DFT results

Formula & Space group & Case & Theory & Remark & Result \\
\hline
rhombohedral NdCsO$_{2}$ & R$\bar{3}$m & - & PBEsol & - & formation enthalpy -2.6 eV per atom \\
Ti2CuGe & P4/mmm & -1% biaxial strain in the (001) plane & optB88-vdW & without LO-TO splitting & highest phonon wavenumber at q = 0 (without LO–TO splitting) 303 cm-1 \\
trigonal SnGa$_{2}$Rh$_{2}$ & P$\bar{3}$m1 & - & PET-OMat-S (machine-learned potential) & - & frequency of the lowest Γ-point optical mode (negative values denote imaginary frequencies) 78.04 cm-1 \\
BaTiN2 & P4/nmm & - & PBEsol+SOC & doubtful & electron band mass 0.22 mₑ \\
GaAl3As2Bi2 & P3m1 & on the lattice of GaAl3As2Sb2 & HSE06 & - & density of states N(E) averaged over approximately E$_{F}$ ± 0.2 eV 0.021 states/eV per atom \\
rhombohedral Bi$_{4}$CdSb$_{4}$Se & R3m & at the lattice parameters of CdIn$_{4}$Sb$_{4}$Se & HSE06 & - & density of states N(E) averaged over approximately E$_{F}$ ± 0.2 eV 0.451 states/eV per atom \\
monoclinic Ag$_{4}$SrBa$_{3}$Se$_{6}$ & Cm & (100) plane strained biaxially by -1.5%, remaining dimensions unchanged & HSE06 & - & calculated smallest valence-to-conduction band gap at the same k-point 2.026 eV; mean in-plane stress (negative in compression) -1.680 GPa \\
glaserite-type Mo$_{2}$NaK$_{3}$O$_{8}$ & P$\bar{3}$m1 & - & PBEsol & - & formation enthalpy -2.1 eV per atom \\
orthorhombic LaSeCl & Pnma & at the lattice parameters of LaTeCl & evGW0@r²SCAN & - & calculated band gap 3.7 eV \\
rhombohedral AgYOSe & R$\bar{3}$m & - & evGW0@r²SCAN & - & calculated smallest valence-to-conduction band gap at the same k-point 1.695 eV \\
orthorhombic Cd$_{3}$BeSe$_{2}$Te$_{2}$ & Cmm2 & - & revPBE0 & - & calculated band gap 2.5 eV \\
rhombohedral PbZrO$_{3}$ (lead zirconate) & R3c & - & PET-OMAD-S (machine-learned potential) & - & C44 49.96 GPa; highest Γ-point phonon frequency of the simulation cell 752.2 cm-1; isotropic Poisson ratio (VRH) 0.292; polycrystalline longitudinal elastic wave velocity v$_{l}$ 4.742 km/s; polycrystalline shear wave velocity 2.572 km/s; elastic Debye temperature θ$_{D}$ 352.9 K \\